| crystal | symmetry | method | result |
|---|---|---|---|
| Si2Te3S | Cm | r2SCAN+rVV10 | average Bader volume of Si 13.2 Å3; average Bader volume of Te 45.0 Å3; average Bader volume of S 36.1 Å3 |
| ZrGeTe3Se | Cmc21 | r2SCAN+rVV10 | average Bader volume of Zr 14.4 Å3; average Bader volume of Ge 19.8 Å3; average Bader volume of Te 35.9 Å3; average Bader volume of Se 32.0 Å3 |
| AlPd3Ti | Cmcm | r²SCAN | average Bader volume of Ti 9.4 Å3; average Bader volume of Pd 19.2 Å3; average Bader volume of Al 7.2 Å3 |
| PdHo2Ge6 | Amm2 | r²SCAN | average Bader volume of Ho 16.5 Å3; average Bader volume of Pd 19.6 Å3; average Bader volume of Ge 20.8 Å3 |